DFT results

[optB88-vdW//r2SCAN+rVV10] pristine Ru(0001), reaction WCl5 → WCl3* + Cl* + Cl* (in which further bonds part too), 1.01 nm² cell (remark: not checked against measurements; other bonds change too): reaction energy to the adsorbed products, relative to the separated reactants = -5.24 eV
[r2SCAN meta-GGA] monoclinic HfO2 [P21/c], Mg on Hf's site, charge -2 (remark: such values missed their lab check): defect-induced change in the 1s binding energy of one oxygen atom 2.5 Å from the center of the defect (initial-state model, relative to the perfect crystal) = -0.93 eV, defect-induced change in the 1s binding energy of one oxygen atom 3.6 Å from the center of the defect (initial-state model, relative to the perfect crystal) = -0.40 eV
[r2SCAN+rVV10] K adatom on a free-standing 1T-TiS2 monolayer with a nearest-neighbour S divacancy across the layer, one vacancy in the top and one in the bottom face, where it lands, in a periodic sheet of 46 atoms: work function of the atom-bearing side = 4.54 eV
[r2SCAN+rVV10] slab model of the orthorhombic Pca21 ZrO2 (111) surface (free-standing, 3 cation layers), polar axis c, with 4 H2O taken up on each face and 1 × (H⁺ taken off on the positive face and H⁺ added on the negative face) per 46 Å² cell (remark: not checked against measurements): average metal–oxygen bond distance for O bonded to 3 cations at the negatively poled surface = 2.13 Å, mean QTAIM charge of O coordinated by 3 cations at the negative-polarization surface = -1.32 e, average metal–oxygen bond distance for O bonded to 4 cations at the negatively poled surface = 2.19 Å, mean QTAIM charge of O coordinated by 4 cations at the negative-polarization surface = -1.34 e, ⟨d(M–OH)⟩ for OH bound to 1 cation on the P− face = 2.18 Å, mean Bader charge on OH bonded to 1 cation at the negative polar face = -0.70 e
[r2SCAN + T-matrix and Boltzmann transport] C [Fd-3m], vacancy on C's site, charge +2, no free-carrier scattering, 1e20 defects/cm³ (remark: this method missed its lab check on dopants that give free carriers; a lower structure may have been missed; this charge state may not be the stable one): loss of lattice thermal conductivity (LTC) at 300 K = 73 %, extra thermal resistivity at T = 300 K = 1.1 m K/kW
[LDA on r2SCAN+rVV10 geometries] Al replacing a host Hf atom at the head-to-tail 90° domain wall lying in the (011) plane of orthorhombic HfO2 (Pca2_1, No. 29), a twin that exchanges b and c, by the operation (a,c,b), charge -1, defect at (0, 0, 0) of the non-polar parent's cell, one defect per 74 Å² of wall (remark: not checked against measurements; the periodic cell distorts the wall's potential step; the wall slides freely from some places; uncorrected for its images' field, which can attract the wall): defect–domain-wall binding energy (positive = attractive) = 0.306 eV
[RPBE] Σ57 (445)[1-10] symmetric tilt grain boundary in fcc Rh (remark: not checked against measurements): work of separation, W_sep = 2.88 J/m²
[transition-state theory on r2SCAN+rVV10] amorphous TiO2 with 4.1×10¹⁴ OH/cm², reaction C5H7O2* + H2 → Hacac + H* at a full inhibitor layer of acetylacetone (enol) (bound by Hacac + OH* → C5H7O2* + H2O; 2.0 per nm²), 1.46 nm² cell, gas at 10 Pa (remark: this method missed its lab check on layers' densities and losses; one patch of a glass that a learned potential made; the loss may only thin the layer): log10 of the net turnover frequency in s⁻¹ at 150 °C, neglecting competing reactions = -19.3, log10 of the net turnover frequency in s⁻¹ at 250 °C, neglecting competing reactions = -14.1, log10 of the net turnover frequency in s⁻¹ at 350 °C, neglecting competing reactions = -10.7, log10 of the net turnover frequency in s⁻¹ at 450 °C, neglecting competing reactions = -8.3
[HSE06-D3//r2SCAN+rVV10] BCl3 adsorbed on a free monolayer of h-BN, coverage 0.74 per nm², intact (remark: not checked against measurements): adsorption energy (negative if bound) = -0.39 eV
[transition-state theory on rev-vdW-DF2//r2SCAN+rVV10] bare TiSi2 (C54) (001), MoO2Cl2 adsorbed on a full inhibitor layer of pyridine (bound by pyridine → C5H4N* + H*; 3.8 per nm²), 1.57 nm² cell (remark: not checked against measurements; it binds more strongly between the inhibitors; the adsorbed precursor is ionized, so this holds only at about one per cell; the slab has a lower form; with estimated vibrations): Arrhenius activation energy of molecular desorption at 400 °C = 0.93 eV, 250 °C rate constant for desorption as the intact molecule, as log10(k/s⁻¹) = 7.4, 400 °C rate constant for desorption as the intact molecule, as log10(k/s⁻¹) = 9.5, 550 °C rate constant for desorption as the intact molecule, as log10(k/s⁻¹) = 10.7
[scalar-relativistic r2SCAN] pair of neutral Zr and Pt atoms in vacuum, lowest electronic state found, spin-unrestricted: ⟨S²⟩(R = 0.8 Å) = 2.05, ⟨S²⟩(R = 0.9 Å) = 2.03, ⟨S²⟩(R = 1 Å) = 2.02, ⟨S²⟩(R = 1.1 Å) = 2.02, ⟨S²⟩(R = 1.2 Å) = 2.02, ⟨S²⟩(R = 1.3 Å) = 2.01
[PBE0-D3(BJ)//ωB97X-D3(BJ)] gas-phase dissociation AlCl2(dmp) → AlCl2 + dmp, dmp: 3-dimethylaminopropyl (remark: not checked against measurements): bond dissociation energy at 0 K = 4.59 eV
[r2SCAN+rVV10] Zr(NEtMe)4 adsorbed on bare Co(0001), coverage 0.68 per nm², intact: surface deformation energy = 0.52 eV, adsorbate contribution to the deformation energy = 1.25 eV, interaction energy of adsorbate and substrate frozen in their adsorbed geometries = -4.35 eV, non-local van der Waals contribution to the adsorption energy = -1.43 eV
[PW6B95-D3(BJ)//ωB97X-D3(BJ)] prereaction complex for gas-phase formation of Al(HCOO)F2 and HF from AlF3 and HCOOH by protonolysis, singlet (remark: not checked against measurements): relative enthalpy ΔH at 298 K (isolated reactants taken as zero) = -158.7 kJ/mol
[DD-RSH-CAM] GeSi3 [P-4m2], Na on Si's site, an ordered alloy, on the 2g site with 2 Si + 2 Ge neighbours at a mean 2.38 Å (remark: this method missed its lab check on levels): FWHM at 300 K of the luminescence from electron capture by a centre of charge +1 = 0.20 eV
[CCSD(T)//PBE0-D3(BJ)] gas-phase reaction MoF4Cl → MoF3Cl + F: bond dissociation enthalpy, ΔH_298 = 372.0 kJ/mol
[transition-state theory on r2SCAN+rVV10] pristine W(110), reaction HfCp(NMe2)3 → Hf(C5H5)(NMe2)2* + NMe2* (HfCp(NMe2)3 = (cyclopentadienyl)tris(dimethylamido)hafnium) at a full inhibitor layer of acetic acid (bound by AcOH → C2H3O2* + ½ H2; 7.4 per nm²), 1.48 nm² cell, gas at 10 Pa (remark: not checked against measurements; from a constrained structure, not a true saddle; the inhibitors move aside, over an unknown barrier; with estimated vibrations): log₁₀ of the Arrhenius prefactor for the surface reaction starting from the adsorbed state, in s⁻¹, at 250 °C = 8.2, log10 of the first-order rate constant for reaction of the adsorbed species, in s⁻¹, at 250 °C = -64.4
[PBE0-D3(BJ)/SMD//B3LYP-D4] rupture of the Si–N bond of SiH2(NH2)–NHSiH3 (a model compound for polysilazane or hydrogen-rich nitride) by the combined action of HF and H3O⁺ in aqueous media, 3 further explicit waters, etchant at 1 mol/L, its parts already together, associative path (remark: this method missed its lab check): Gibbs free energy of the reactant complex relative to the separated reactants at 25 °C = -26.3 kJ/mol, free-energy difference at 25 °C (first intermediate, an adduct, minus separated reactants) = -26.9 kJ/mol, ΔG(TS2, 4 H transfers) vs. separated reactants at 25 °C = -13.5 kJ/mol, relative free energy at 25 °C of the adduct formed as the second intermediate, with the sum of the isolated reactants set to zero = -57.5 kJ/mol, relative Gibbs energy of TS3 at 25 °C (Si-F bond formation and H transfer, separated reactants = 0) = -31.6 kJ/mol, Int3 adduct free energy vs. free reactants (25 °C) = -68.7 kJ/mol
[r2SCAN+rVV10] a shorted capacitor of tetragonal (P4mm) PbTiO3 (001) between SrO-ended SrRuO3(001) electrodes, 17 cation planes thick, ending in TiO2, cubic perovskite SrRuO3 strained to fit the film, abrupt single-domain model, with Zr in place of all the outermost cations at its top interface, polarized toward the top interface, at the interface that the polarization points away from (remark: not checked against measurements): d(outermost film cations–first electrode plane) = 2.07 Å, buckling of the first electrode layer = 0.25 Å, Bader charge per unit area of the electrode half nearer the interface = 2.50 e/nm², average atoms-in-molecules (AIM) charge q(O) of the film's outermost oxygen = -1.29 e, largest outward offset of the film's O from its terminal cation layer = 0.25 Å
[PBEsol on r2SCAN+rVV10 geometries] BaTiO3 in its perovskite form, (001) film clamped to the lattice of SrVO3, space group P4mm, pseudocubic axes a ≤ b (remark: not checked against measurements): avg. O Born effective charge (BEC, aa component) = -3.18 e, mean Born charge of oxygen in the b direction = -3.18 e, average Born effective charge of O along the c axis = -2.41 e
[HSE06 ΔSCF on r2SCAN geometries] α-Al2O3 [R-3c], H at an interstitial site paired with C at the Al position, charge 0, atom: C with 1 H at 1.04 Å and 3 O at 1.45 Å, part of the defect (remark: such values missed their lab check): C 1s core-level binding energy shift relative to substitutional C on the Al site in charge state +1 = -3.08 eV
[B2GP-PLYP-D3(BJ)//ωB97X-D3(BJ)] gaseous SnHCl, name: chlorohydridotin (remark: not checked against measurements): vertical ionization energy = 9.28 eV, IE_ad (rearranged cation structure) = 8.48 eV, vertical electron affinity (VEA) = 1.22 eV, electron affinity E(optimized neutral) − E(optimized anion) = 1.37 eV, vertical electron detachment energy of the anion = 1.45 eV
[ωB97M-V//ωB97X-D3(BJ)] gas-phase dissociation Ir(thd)(CO)2 → Ir(thd)(CO) + CO, thd: 2,2,6,6-tetramethyl-3,5-heptanedionato (remark: not checked against measurements; far from the other functionals): bond dissociation energy at 0 K = 2.82 eV
[rev-vdW-DF2] gaseous WC4F6O4 in the saturated vapor over solid W2(O2CCF3)4, molecules joined by long bonds, space group P-1, 1 formula unit per primitive cell, hypothetical packing copied from the Mo analogue (remark: this method missed its lab check on differences between like compounds; melting and decomposition are ignored; this method overstates metal-organics' vapor pressures, on average over tenfold; a very soft mode may overstate the entropy and pressure; this functional's sublimation energies depend on the pseudopotentials): mole fraction at the temperature giving a vapor pressure of 1 Torr = 2.4e-48
[ωB97M-V/C-PCM//B3LYP-D4] aqueous cleavage of the Si-N bond of SiH-NH at a corner of the cage Si4(NH)6, whose other corners bear H (a cluster model of silicon nitride) by water, 3 further explicit waters, in pure water, associative path (remark: this method missed its lab check; ωB97M-V's Si-N barriers are far below those from measured etch rates): Gibbs energy of activation at 25 °C taken as the largest increase from the reactants or any preceding minimum = 85.0 kJ/mol, lg(k/s⁻¹) per bond from Eyring theory in pure H2O at 25 °C = -2.1
[B3LYP-D4/C-PCM with no outer waters] aqueous [Hf(OH)5(H2O)]⁻ ion, octahedral, singlet: highest harmonic vibrational frequency = 3857 1/cm
[ωB97X-D3(BJ)] transition state of the gas-phase protolysis Pt(MeCp)(CH3)3 + CH3OH → Pt(CH3O)(MeCp)(CH3)2 + CH4, singlet path: forming H–C bond length = 1.35 Å, Mayer bond order of the forming H-C bond = 0.53
[B3LYP-D4/C-PCM] the third transition state in the aqueous cleavage of the Si-O bond of Si(CH=CH2)(OH)2-OSiH3 (a cluster model of a low-k film or a silane's monolayer) by HF, 3 further explicit waters, etchant at 1 mol/L, associative path; at this point: Si-O breaks: d(Si–O) for the bond to the leaving group = 2.179 Å, imaginary frequency (absolute value) = 56 1/cm
[PBE0-D3(BJ)//ωB97X-D3(BJ)] the gas-phase dissociative ionization e⁻ + SiCl(NMe2)2 → Si(NMe2)2 + Cl⁺ + 2 e⁻ (remark: not checked against measurements): thermochemical onset at 0 K = 16.03 eV
[HSE06 on r2SCAN geometries] amorphous InGaZnO4, Ga atom (bonded to 5 O; 3.83 Å from the defect) at an O vacancy (charge +2; the missing O was bonded to 1 In and 3 Zn; nearest metals Zn at 2.0 Å, Zn at 2.1 Å, In at 2.3 Å, Zn at 2.6 Å and In at 3.2 Å) (remark: such values missed their lab check; a learned potential made the glass): ⁷¹Ga QCC (C_Q) = -21.0 MHz
[r2SCAN meta-GGA] cubic Mo [Im-3m], in tension along [100], other stresses relaxed: true stress at 1% elongation = 3.96 GPa, true stress at 2.5% elongation = 9.58 GPa, true stress at 5% elongation = 18.0 GPa, true stress at 7.5% elongation = 24.6 GPa, true stress at 10% elongation = 29.4 GPa, true stress at 12.5% elongation = 31.5 GPa
[RPBE ΔSCF on r2SCAN+rVV10 geometries] bare NiAl (110) substrate, surface Al atom (bonded to 6 Ni and 4 Al, and to C of the adsorbate; level with the adsorbate-free surface's top heavy atom) beside reacted CF (split into C (on Al and Ni) and F (on Al)), coverage 1.08 per nm² (remark: its lab check passed, but had no case like this; its calibration, in a metal, may not carry over; other products may be lower): Fermi-referenced Al 2p3/2 XPS binding energy calibrated to a single measured peak = 72.63 eV